compound  space group  theory  remark  enthalpy of formation [eV atom⁻¹]
TaSc<sub>2</sub>B<sub>2</sub>  C2/c  vdW-DF-cx  doubtful: it includes the strain energy of another functional's geometry  -0.21
Co2PdNi4  R-3m  r2SCAN+rVV10  doubtful: it includes the strain energy of another functional's geometry  0.07
Al<sub>10</sub>CuPtW<sub>4</sub>  I4/mmm  HSE06  -  -0.17
Al2NP  Cm  LDA  doubtful: it includes the strain energy of another functional's geometry  -0.98
AgCsTeCl<sub>6</sub>  P312  LDA  doubtful: it includes the strain energy of another functional's geometry  -1.03
Si<sub>3</sub>CO<sub>8</sub>  C2  r2SCAN  -  -2.44
NbMoSe3Te  Pmn21  MS-PBEl  doubtful: it includes the strain energy of another functional's geometry  -0.60
CdLiAgSiS<sub>4</sub>  I-4  r2SCAN  -  -0.86
Sn<sub>2</sub>Ga<sub>3</sub>PtY<sub>3</sub>  P-62m  optB88-vdW  doubtful: it includes the strain energy of another functional's geometry  -0.70
TiSe2  Pca21  HSE06  -  -1.04
Pd<sub>4</sub>TiHfO<sub>12</sub>  C2/m  PBEsol  -  -1.38
Sc2WBiO8  Cmmm  PBEsol  -  -2.49
AlCa<sub>2</sub>GeAs  P2<sub>1</sub>/m  PBEsol+D3(BJ)  doubtful: it includes the strain energy of another functional's geometry  -0.78
Ga<sub>3</sub>AlAu<sub>2</sub>Rh<sub>4</sub>Mn<sub>2</sub>Ti<sub>4</sub>  Fmm2  r2SCAN+rVV10  -  -0.64
CoMgK<sub>2</sub>H<sub>6</sub>  P-3m1  PBEsol  -  -0.26
CuPt<sub>2</sub>Mo  P4/mmm  PBEsol  -  -0.30
InGaS2  C2/m  r2SCAN+D3(BJ)  -  -0.76
MgSr<sub>6</sub>Ba<sub>2</sub>  Immm  PBEsol  -  0.02
In2Ga2Se5Te  Cm  PET-MAD-S 1.6+D3(BJ) (machine-learned potential)  -  -0.59
GaAl<sub>3</sub>Ni<sub>8</sub>Ti<sub>2</sub>Sc<sub>2</sub>  Cm  SevenNet-0 (machine-learned potential)  -  -0.62
TiIn<sub>2</sub>O<sub>3</sub>  Pnma  vdW-DF-cx  doubtful: it includes the strain energy of another functional's geometry  -2.06
Ga<sub>4</sub>Pt<sub>2</sub>Pd<sub>2</sub>La<sub>3</sub>  Immm  HSE06  -  -1.05
W<sub>3</sub>TaSSe<sub>7</sub>  Cm  r2SCAN+D3(BJ)  -  -0.73
ZnPt<sub>5</sub>  P4/mmm  vdW-DF3-opt2  doubtful: it includes the strain energy of another functional's geometry  -0.18
Y5Ge6  Cmmm  mBEEF  doubtful: it includes the strain energy of another functional's geometry  -0.83
Cr<sub>3</sub>Mo<sub>5</sub>N<sub>8</sub>  P3m1  r2SCAN+rVV10  -  -0.56
CoAg2Cu  R3m  r2SCAN  -  0.24
Ta8Ni  I4/mmm  SevenNet-l3i5 (machine-learned potential)  -  -0.01
In2Ga2STe3  R3m  r2SCAN  -  -0.33
Na<sub>4</sub>K<sub>3</sub>CsSe<sub>2</sub>Te<sub>2</sub>  I4mm  rev-vdW-DF2  doubtful: it includes the strain energy of another functional's geometry  -1.07
In<sub>3</sub>Sc<sub>2</sub>Sr  P4/mmm  MACE-MPA-0 (machine-learned potential)  -  -0.41
Au<sub>5</sub>LuY<sub>2</sub>  Amm2  PET-OMAD-S (machine-learned potential)  -  -0.80